First-principles data

MgS2O6·6H2O (space group P-1)
functional: r2SCAN+rVV10
calculated min. direct gap: 6.27 eV

BaAs2Se4 (space group Cc)
functional: HSE06
calculated min. direct gap: 2.03 eV
calculated band gap with SOC: 1.87 eV